According to DFT-PBEsol, the (112̄0) surface plane of Y₂TeSe (P6₃/mmc) (6.1 Å film) has a mean distance to the nearest neighbour of 2.787 Å, a distance between the film's outermost nuclei of 4.481 Å and a shortest distance between two atoms of 2.680 Å.
According to DFT (r2SCAN), the (11-20) surface of Ti2CAs (R-3m) (6.3 Å film) has a mean distance to the nearest neighbour of 2.174 Å, a distance between the film's outermost nuclei of 5.630 Å and a shortest distance between two atoms of 2.013 Å.
At the DFT (r2SCAN) level, the (112̄0) surface plane of Ga₄AlPSb₄ (R3m) (4.2 Å film) shows a mean distance to the nearest neighbour of 2.512 Å, a distance between the film's outermost nuclei of 2.855 Å and a shortest distance between two atoms of 2.287 Å.
At the hybrid DFT (HSE06) level, the (001) surface plane of InRhO₃ (Pnma) (5.3 Å film) shows a mean distance to the nearest neighbour of 2.000 Å, a distance between the film's outermost nuclei of 4.256 Å and a shortest distance between two atoms of 1.941 Å.
At the DFT (r2SCAN) level, the (010) surface plane of Pt₅NiGeSi₂ (Amm2) (11.5 Å film) shows a mean distance to the nearest neighbour of 2.369 Å, a distance between the film's outermost nuclei of 9.764 Å and a shortest distance between two atoms of 2.285 Å.
According to DFT (r2SCAN), the (0001) surface plane of RuPt₂Al₄ (R3̄m) (13.7 Å film) has a mean distance to the nearest neighbour of 2.546 Å, a distance between the film's outermost nuclei of 11.93 Å and a shortest distance between two atoms of 2.510 Å.
At the DFT-PBEsol level, a (010) slab of W₂MoVO₈ (about 10 Å thick (on the ordered crystal's own axes), with Se for the outermost O) (remark: doubtful) shows a mean distance to the nearest neighbour of 2.009 Å, a height between the outermost atoms of 11.34 Å and a distance from a replaced site to the nearest atom of the rest of the film of 2.519 Å.
According to DFT-PBEsol, the (100) surface of YCo2Ga2 (I4/mmm) (6.0 Å film) has a mean distance to the nearest neighbour of 2.408 Å, a distance between the film's outermost nuclei of 4.268 Å and a shortest distance between two atoms of 2.215 Å.
At the DFT (r2SCAN) level, the (100) surface plane of In₂AlN₂As (Imm2) (3.7 Å film) shows a mean distance to the nearest neighbour of 1.979 Å, a distance between the film's outermost nuclei of 4.108 Å and a shortest distance between two atoms of 1.781 Å.
At the DFT (r2SCAN) level, the (101̄0) surface plane of PtNi₂Al₃ (P3̄m1) (7.2 Å film) shows a mean distance to the nearest neighbour of 2.437 Å, a distance between the film's outermost nuclei of 5.939 Å and a shortest distance between two atoms of 2.349 Å.
At the DFT (r2SCAN) level, the (0001) surface of Co2AlGe2 (P-3m1) (9.4 Å film) shows a mean distance to the nearest neighbour of 2.367 Å, a distance between the film's outermost nuclei of 7.887 Å and a shortest distance between two atoms of 2.349 Å.
According to hybrid DFT (HSE06), the (101̄0) surface plane of Pb₂CdSTe₂ (P3̄m1) (11.3 Å film) has a mean distance to the nearest neighbour of 2.892 Å, a distance between the film's outermost nuclei of 10.31 Å and a shortest distance between two atoms of 2.775 Å.
At the DFT (r2SCAN) level, the (10-10) surface of Ca3Mg3In2 (P-62m) (13.9 Å film) shows a mean distance to the nearest neighbour of 3.154 Å, a distance between the film's outermost nuclei of 12.61 Å and a shortest distance between two atoms of 3.056 Å.
At the DFT (r2SCAN) level, the (110) surface plane of TaPd₂Cu (P4/mmm) (8.0 Å film) shows a mean distance to the nearest neighbour of 2.630 Å, a distance between the film's outermost nuclei of 6.060 Å and a shortest distance between two atoms of 2.582 Å.
According to DFT (r2SCAN), the (100) surface plane of ZrCd (P4/nmm) (9.2 Å film) has a mean distance to the nearest neighbour of 2.980 Å, a distance between the film's outermost nuclei of 7.630 Å and a shortest distance between two atoms of 2.884 Å.
At the DFT (r2SCAN) level, the (110) surface plane of Sc₃PdAg₂ (P4/mmm) (9.4 Å film) shows a mean distance to the nearest neighbour of 2.789 Å, a distance between the film's outermost nuclei of 7.295 Å and a shortest distance between two atoms of 2.666 Å.